Calculations on a Zn atom (bonded to 4 O; 2.98 Å from the defect) at interstitial H (charge -1; as a hydroxyl; nearest metals Zn at 2.4 Å, Zn at 2.5 Å, Ga at 2.6 Å, Zn at 2.7 Å and Ga at 2.9 Å) in amorphous Ga-Zn mixed oxide with a molar Ga-to-Zn ratio of 1:1 with r²SCAN (remark: such values missed their lab check; a learned potential made the glass; metals trap two of the electrons) yield a C_Q (e²qQ/h) of ⁶⁷Zn of 29.1 MHz and a quadrupolar asymmetry of 0.55.
With r²SCAN, we obtain for a Zn atom (bonded to 4 O; 2.57 Å from the defect) at interstitial H (charge +1; as a hydroxyl; nearest metals Zn at 2.3 Å, Zn at 2.3 Å, Zn at 2.4 Å, Zn at 2.6 Å and Zn at 2.9 Å) in amorphous Ga-Zn mixed oxide with a molar Ga-to-Zn ratio of 1:5 (remark: such values missed their lab check; a learned potential made the glass) a C_Q (e²qQ/h) of ⁶⁷Zn of 12.9 MHz and a quadrupolar asymmetry of 0.40.
With HSE06 on r2SCAN geometries, we obtain for a Zn atom (bonded to 4 O; 3.97 Å from the defect) at an O vacancy holding one H (charge +1; as H on metal; the missing O was bonded to 2 In and 1 Zn; nearest metals Zn at 1.8 Å, In at 2.0 Å, In at 2.3 Å, In at 3.2 Å and Zn at 3.5 Å) in amorphous In-Zn mixed oxide with a molar In-to-Zn ratio of 1:2 (remark: such values missed their lab check; a learned potential made the glass) a C_Q (e²qQ/h) of ⁶⁷Zn of 32.8 MHz.
Calculations on a Zn atom (neighbours O at 1.84, 1.85 and 1.96 Å; nearest metal Zn at 2.96 Å; 2.01 Å from the defect) at an O vacancy (charge +2; the missing O was bonded to 1 Ga and 3 Zn; nearest metals Zn at 2.0 Å, Zn at 2.0 Å, Ga at 2.2 Å, Zn at 2.8 Å and Ga at 3.0 Å) in amorphous 1:3:6 indium-gallium-zinc oxide with r²SCAN (remark: such values missed their lab check; a learned potential made the glass; includes a lasting rearrangement of the glass) yield a C_Q (e²qQ/h) of ⁶⁷Zn of 54.4 MHz and a quadrupolar asymmetry of 0.52.
With HSE06 on r2SCAN geometries, we obtain for a Zn atom (bonded to 4 O; 3.05 Å from the defect) at an O vacancy holding one H (charge -1; as H on metal; the missing O was bonded to 1 In and 3 Zn; nearest metals Zn at 1.8 Å, Zn at 2.0 Å, Zn at 2.2 Å, In at 2.7 Å and Zn at 3.0 Å) in amorphous In-Zn mixed oxide with a molar In-to-Zn ratio of 1:5 (remark: such values missed their lab check; a learned potential made the glass; it may ionize in a larger cell; metals trap two of the electrons, and in HSE06 such forms are almost never as stable as charge +1; includes a lasting rearrangement of the glass) a C_Q (e²qQ/h) of ⁶⁷Zn of 28.4 MHz.
With LAK on r2SCAN geometries, we obtain for a Zn atom (bonded to 4 O; 3.40 Å from the defect) at an O vacancy holding one H (charge +1; as H on metal; the missing O was bonded to 1 Ga and 2 Zn; nearest metals Ga at 1.7 Å, Zn at 1.9 Å, Zn at 3.3 Å, Zn at 3.3 Å and Ga at 3.3 Å) in amorphous Ga-Zn oxide (Ga:Zn = 1:2) (remark: such values missed their lab check; a learned potential made the glass) a C_Q (e²qQ/h) of ⁶⁷Zn of 13.5 MHz.
Calculations on a Zn atom (bonded to 4 O; 3.39 Å from the defect) at an O vacancy (charge +2; the missing O was bonded to 1 In and 2 Zn; nearest metals Zn at 2.0 Å, Zn at 2.1 Å, In at 2.2 Å, Zn at 3.4 Å and Zn at 3.6 Å) in amorphous In-Zn mixed oxide with a molar In-to-Zn ratio of 1:1 with HSE06 on r2SCAN geometries (remark: such values missed their lab check; a learned potential made the glass) yield a C_Q (e²qQ/h) of ⁶⁷Zn of -29.0 MHz.
Calculations on a Zn atom (bonded to 5 O; 3.84 Å from the defect) at two interstitial H from a split H2 (charge 0; as one H on metal and a hydroxyl; the metals nearest to either H are Zn at 1.6 Å, Ga at 2.4 Å, Zn at 2.5 Å, Ga at 2.6 Å and Zn at 2.7 Å) in a-InGaZnO4 (low density, 5.53 g/cc) with HSE06 on r2SCAN geometries (remark: such values missed their lab check; a learned potential made the glass) yield a C_Q (e²qQ/h) of ⁶⁷Zn of -21.5 MHz.
Calculations on a Zn atom (bonded to 4 O; 3.59 Å from the defect) at an O vacancy (charge +2; the missing O was bonded to 3 Ga; nearest metals Ga at 1.5 Å, Ga at 2.0 Å, Ga at 2.8 Å, Ga at 3.0 Å and Ga at 3.4 Å) in amorphous Ga-Zn oxide (Ga:Zn = 5:1) with LAK on r2SCAN geometries (remark: such values missed their lab check; a learned potential made the glass; the sign means little, as η is near 1) yield a C_Q (e²qQ/h) of ⁶⁷Zn of 8.8 MHz.
Calculations on a Zn atom (with a share of the trapped electrons; neighbours O at 1.95, 1.98 and 2.06 Å; nearest metal Ga at 2.31 Å; 2.45 Å from the defect) at interstitial H (charge -1; as a hydroxyl; nearest metals Zn at 2.2 Å, Zn at 2.5 Å, Ga at 2.5 Å, Ga at 2.7 Å and Ga at 2.7 Å) in amorphous Ga-Zn mixed oxide with a molar Ga-to-Zn ratio of 2:1 with HSE06 on r2SCAN geometries (remark: such values missed their lab check; a learned potential made the glass; the structure isn't a minimum in HSE06; metals trap two of the electrons; includes a lasting rearrangement of the glass; the sign means little, as η is near 1) yield a C_Q (e²qQ/h) of ⁶⁷Zn of -21.6 MHz and a quadrupolar asymmetry of 0.90.
Calculations on a Zn atom (bonded to 4 O; 3.80 Å from the defect) at two interstitial H from a split H2 (charge 0; as one H on metal and a hydroxyl; the metals nearest to either H are Zn at 1.7 Å, Zn at 1.8 Å, Zn at 2.2 Å, In at 2.6 Å and In at 2.8 Å) in amorphous 2:1:3 indium-gallium-zinc oxide with r²SCAN (remark: such values missed their lab check; a learned potential made the glass) yield a C_Q (e²qQ/h) of ⁶⁷Zn of 23.7 MHz and a quadrupolar asymmetry of 0.72.
Calculations on a Zn atom (bonded to 4 O; 3.00 Å from the defect) at an O vacancy with one H 3.4 Å away (charge -1; as H on metal; the missing O was bonded to 3 In and 1 Zn; the metals nearest to the vacant site are In at 1.7 Å, Zn at 2.0 Å, Zn at 2.2 Å, Zn at 2.7 Å and Zn at 3.0 Å) in amorphous In-Zn mixed oxide with a molar In-to-Zn ratio of 1:3 with LAK on r2SCAN geometries (remark: such values missed their lab check; a learned potential made the glass; it may ionize in a larger cell; metals trap two of the electrons, and in HSE06 such forms are almost never as stable as charge +1) yield a C_Q (e²qQ/h) of ⁶⁷Zn of -20.9 MHz.
Calculations on a Zn atom (bonded to 4 O at 1.92 to 1.99 Å) in amorphous 1:1:4 indium-gallium-zinc oxide (defect-free, melt-quenched sample 6) with LAK on r2SCAN geometries (remark: such values missed their lab check; a learned potential made the glass) yield a C_Q (e²qQ/h) of ⁶⁷Zn of 14.6 MHz.
Calculations on a Zn atom (bonded to 5 O at 2.03 to 2.14 Å) in amorphous 2:3:1 indium-gallium-zinc oxide (defect-free, melt-quenched sample 7) with LAK on r2SCAN geometries (remark: such values missed their lab check; a learned potential made the glass) yield a C_Q (e²qQ/h) of ⁶⁷Zn of 9.7 MHz.
With HSE06 on r2SCAN geometries, we obtain for a Zn atom (bonded to 4 O; 2.41 Å from the defect) at an O vacancy with one H 2.4 Å away (charge -1; as H on metal; the missing O was bonded to 1 In, 1 Ga and 2 Zn; the metals nearest to the vacant site are Zn at 1.5 Å, Zn at 1.6 Å, In at 2.0 Å, Ga at 3.0 Å and Ga at 3.6 Å) in amorphous 1:1:2 indium-gallium-zinc oxide (remark: such values missed their lab check; a learned potential made the glass; it may ionize in a larger cell; metals trap two of the electrons, and in HSE06 such forms are almost never as stable as charge +1; includes a lasting rearrangement of the glass) a C_Q (e²qQ/h) of ⁶⁷Zn of -21.0 MHz.
With LAK on r2SCAN geometries, we obtain for a Zn atom (bonded to 4 O; 2.48 Å from the defect) at interstitial H (charge +1; as a hydroxyl; nearest metals Zn at 2.5 Å, Zn at 2.5 Å, In at 2.6 Å, In at 2.7 Å and In at 2.8 Å) in amorphous 1:3:2 indium-gallium-zinc oxide (remark: such values missed their lab check; a learned potential made the glass) a C_Q (e²qQ/h) of ⁶⁷Zn of 21.0 MHz.